DFT results

With r2SCAN meta-GGA, we obtain for a (100) slab of Na₂ZnF₄ (sodium zinc fluoride) [Fd3̄m, #227] (remark: may be polar) a surface energy σ of 1.41 J/m^2.
With r2SCAN meta-GGA, we obtain for a (101̄1) slab of Na₃Ti₈N₁₂ (sodium titanium nitride) [P3̄m1, #164] a surface energy σ of 0.91 J/m^2.
Calculations on a (010) slab of TaLaON₂ [Pna2₁, #33] with r2SCAN meta-GGA yield a surface energy σ of 1.44 J/m^2.
Calculations on a (001) slab of orthorhombic MoRb₂O₄ [Pnma, #62] with DFT (PBEsol) yield a surface energy σ of 0.23 J/m^2.
With r2SCAN meta-GGA, we obtain for a (110) slab of CoPtP (cobalt platinum phosphide) [Pmn2₁, #31] (nonmagnetic calculation) a surface energy σ of 1.65 J/m^2.
With r2SCAN meta-GGA, we obtain for the (10-10) surface of MgCu2Be3 [P6/mmm] a surface energy σ of 1.77 J/m^2.
Calculations on a (171̄) slab of CO₂Te₂F₁₂ [C2/m, #12] with r²SCAN+rVV10 yield a surface energy σ of 0.13 J/m^2.
Calculations on a (011̄2) slab of Ti₃W₁₀C₁₃ (titanium tungsten carbide) [R3̄m, #166] with r2SCAN meta-GGA yield a surface energy σ of 3.46 J/m^2.
With r²SCAN+rVV10, we obtain for a (210) slab of Sr₈ON₄ [F4̄3m, #216] a surface energy σ of 0.65 J/m^2.
Calculations on a (100) slab of Ga₂Cs₂TeSe₃ [P1, #1] with r2SCAN meta-GGA yield a surface energy σ of 0.13 J/m^2.
With r2SCAN meta-GGA, we obtain for the (010) surface of K2Ir2PtGe3 [Cmcm] a surface energy σ of 0.24 J/m^2.
With r²SCAN+rVV10, we obtain for a (001) slab of Rb₂GeCl₄ [Pnma, #62] a surface energy σ of 0.20 J/m^2.
Calculations on a (152) slab of Sn₂Cu₂Ir₃Hf₃Sc₂Sb₃ [Imm2, #44] with r2SCAN meta-GGA (remark: may be polar) yield a surface energy σ of 1.71 J/m^2.
With r2SCAN meta-GGA, we obtain for a (0001) slab of NaLu₂Se₃ (sodium lutetium selenide) [P6₃/mmc, #194] (another termination) a surface energy σ of 0.56 J/m^2.
Calculations on a (111) slab of NiPtSi₂ (nickel platinum silicide) [Pmn2₁, #31] (nonmagnetic calculation) with r2SCAN meta-GGA yield a surface energy σ of 1.52 J/m^2.
Calculations on the (001) surface of Ba3ScRuAsO4 [P4/nmm] with r²SCAN+rVV10 yield a surface energy σ of 0.23 J/m^2.